compound & space group & method & computed E_gap [eV] \\
\hline
PbTiCSn & P3m1, trigonal & PW91 & 0.00 \\